Calculated properties

As on the Be site in β-beryllium oxide (1 in every 16 substituted) was studied in HSE06, where its lattice constant a equals 4.738 Å, its lattice constant c equals 2.708 Å, its average distance from the dopant site to its 4 nearest neighbors equals 2.096 Å and its change in average atomic volume equals 7.106 %.

Ga2 Ni1 Pt1 Sr1 (space group P4/nmm) was studied in r2SCAN, where its lattice constant a equals 4.337 Å and its lattice constant c equals 9.970 Å.

Within r2SCAN, Hf1 O8 Sn1 Zn4 (space group P2/m) is found to have a lattice constant a of 5.204 Å, a b of 3.253 Å and a lattice constant c of 9.615 Å.

Within r2SCAN, Ba on the Cs site (next to 1 Bi, 4 Cs, 3 Rb and 3 Sb) in Bi1 Cs4 Rb2 Sb1 (space group P$\bar{6}$m2) (1 in every 16 substituted) is found to have a lattice constant a of 6.501 Å, a lattice constant c of 11.91 Å, an average distance from the dopant site to its 11 nearest neighbors of 4.114 Å and a change in average atomic volume of -0.441 %.

Within PBEsol, S on the O site (site 8 of 8) in silica (space group P1) (1 in every 40 substituted) is found to have a lattice constant a of 4.917 Å, a b of 7.171 Å, a lattice constant c of 7.123 Å, an average distance from the dopant site to its 2 nearest neighbors of 2.110 Å and a change in average atomic volume of 1.295 %.

Within r2SCAN+D3(BJ), Hf3 S2 Se1 Te3 (space group P31m) is found to have a lattice constant a of 6.614 Å, a lattice constant c of 6.439 Å, a theoretical density of 7.225 g/cm³, an average distance from each atom to its closest neighbor of 2.664 Å and a mean spacing of neighbouring layers of 6.439 Å.

Within r2SCAN, Ir3Pt (space group I4/mmm) is found to have a lattice constant a of 3.861 Å, a lattice constant c of 7.754 Å, a theoretical density of 22.17 g/cm³, an average distance from each atom to its closest neighbor of 2.730 Å and a shortest interatomic distance d$_{min}$ of 2.730 Å.

Ti2Pt2Se5Te3 (space group P3m1) was studied in rVV10, where its lattice constant a equals 3.841 Å and its lattice constant c equals 23.00 Å.

Within r2SCAN, Ru on the Co site (9-fold site) in Co1 Zn1 Zr1 (space group P31m) (1 in every 9 substituted) is found to have a lattice constant a of 6.879 Å, a lattice constant c of 3.371 Å, an average distance from the dopant site to its 9 nearest neighbors of 2.701 Å and a change in average atomic volume of 1.204 %.

Mg on the Cu site (site 2 of 2) in famatinite (Cu$_{3}$SbS$_{4}$) (1 in every 12 substituted) was studied in r2SCAN, where its lattice constant a equals 5.419 Å, its lattice constant c equals 10.80 Å, its average distance from the dopant site to its 4 nearest neighbors equals 2.440 Å and its change in average atomic volume equals 2.346 %.

O on the S site in NiAs-type titanium monosulfide (1 in every 18 substituted) was studied in r2SCAN, where its lattice constant a equals 3.250 Å, its lattice constant c equals 6.372 Å, its average distance from the dopant site to its 6 nearest neighbors equals 2.300 Å and its change in average atomic volume equals -1.717 %.

Within r2SCAN, In3 Rh2 Sc3 (space group P$\bar{6}$2m) is found to have a lattice constant a of 7.452 Å, a lattice constant c of 3.288 Å, a theoretical density of 7.194 g/cm³, an average distance from each atom to its closest neighbor of 2.827 Å and a mean bond length at the Sc site for 12-fold coordination of 3.040 Å.

Sb on the As site (site 3 of 4) in As4 Ga5 In1 N2 (space group Pm) (1 in every 8 substituted) was studied in r2SCAN, where its lattice constant a equals 6.644 Å, its b equals 3.796 Å, its lattice constant c equals 9.374 Å, its average distance from the dopant site to its 4 nearest neighbors equals 2.578 Å and its change in average atomic volume equals 2.252 %.

Within r2SCAN, Pb on the Bi site (5-fold site) in Ba2 Bi3 Pd4 Sr1 (space group C222) (1 in every 9 substituted) is found to have a lattice constant a of 6.915 Å, a b of 6.924 Å, a lattice constant c of 11.45 Å, an average distance from the dopant site to its 5 nearest neighbors of 2.746 Å and a change in average atomic volume of -0.146 %.

Pb5S3SeTe (space group Imm2) was studied in r2SCAN, where its lattice constant a equals 4.320 Å, its b equals 6.165 Å and its lattice constant c equals 21.68 Å.

Fe substituting for Hg in Cu2HgSiSe4 (space group Pmn21) (1 in 4) was studied in r2SCAN, where its lattice constant a equals 7.973 Å, its b equals 6.787 Å, its lattice constant c equals 6.555 Å, its average distance from the dopant site to its 4 nearest neighbors equals 2.488 Å and its change in average atomic volume equals -1.595 %.